DFT results

According to harmonic transition-state theory on RPBE//rev-vdW-DF2, the reaction MoH2(EtCp)2* → MoH2(cyclo[C(CH2CH2)CHCHCHCH])(EtCp)* + H* on Mo(110) precovered with 9.1 NH per nm² (lateral cell area: 1.75 nm²) (remark: the layer rearranges into a higher form than its reference, and a lower one may exist; an adsorbate's ring lies on the surface, and has nearly left its metal; the layer has a lower arrangement that the search missed; the program warned about an electronic state; may be too fast, as any rise to the separated fragments isn't counted; the reactant is unbound in this method, so this means little) has a log₁₀ of the forward rate constant k_f (s⁻¹) at 200 °C of -3.3, a log₁₀ of the forward rate constant k_f (s⁻¹) at 300 °C of -0.7 and a log₁₀ of the forward rate constant k_f (s⁻¹) at 400 °C of 1.2. At the harmonic transition-state theory on optB88-vdW//rev-vdW-DF2 level, the reaction Ru(CH3)Cp(CO)2* → Ru(CH3)Cp(CO)* + CO* on Ru(0001) precovered with 10.1 O per nm² (lateral cell area: 1.59 nm²) (remark: the same calculation in rev-vdW-DF2 missed its lab check on clean surfaces' barriers; may be too fast, as any rise to the separated fragments isn't counted) shows a log₁₀ of the forward rate constant k_f (s⁻¹) at 200 °C of 11.4, a log₁₀ of the forward rate constant k_f (s⁻¹) at 300 °C of 11.8, a log₁₀ of the forward rate constant k_f (s⁻¹) at 400 °C of 12.0 and a decadic logarithm of the reactive sticking coefficient at 300 °C in the absence of blocking by the layer of 0.0. At the harmonic transition-state theory on optB88-vdW//rev-vdW-DF2 level, the breakup of surface-bound HCOOH into adsorbed HCO and OH fragments on the (111) face of iridium already carrying 2.9 PF3 per square nanometer (lateral cell area: 1.03 nm²) (remark: the same calculation in rev-vdW-DF2 missed its lab check on clean surfaces' barriers) shows a log₁₀ of the forward rate constant k_f (s⁻¹) at 200 °C of 7.3, a log₁₀ of the forward rate constant k_f (s⁻¹) at 300 °C of 8.1, a log₁₀ of the forward rate constant k_f (s⁻¹) at 400 °C of 8.6 and a 300 °C reverse rate constant per site at unit coverages, log10(k/s⁻¹) of 9.9. According to harmonic transition-state theory on optB88-vdW//rev-vdW-DF2, AlH(CH3)Cl* → AlH(CH3)* + Cl* on the Al-terminated NiAl(100) surface (remark: the same calculation in rev-vdW-DF2 missed its lab check on barriers) has a log₁₀ of the forward rate constant k_f (s⁻¹) at 200 °C of 11.4, a log₁₀ of the forward rate constant k_f (s⁻¹) at 300 °C of 11.7, a log₁₀ of the forward rate constant k_f (s⁻¹) at 400 °C of 11.9, a 300 °C reverse rate constant per site at unit coverages, log10(k/s⁻¹) of 9.1 and a log₁₀ of the surface reaction probability per collision from the gas phase at 300 °C of 0.0.